First-principles data

## ordered ZrSe₁.₅S₁.₅, 2D sheet
r2SCAN results
remark: doubtful
electron affinity χ: 4.8 eV